Compound & Symmetry & Functional & Result \\
\hline
Cu2AgZn & Fm-3m & PET-OMAD-S (machine-learned potential) & elastic stiffness c11 126.7 GPa; elastic stiffness c12 132.9 GPa; elastic stiffness c44 66.01 GPa \\
Pt4GeSi & #187 & DFT (PBE) & ΔHf -0.32 eV per atom \\